Hf2PtSe3STe2 [Cm], +2% biaxial strain in the (001) plane
functional: r2SCAN+D3(BJ)
calculated band gap: 0.39 eV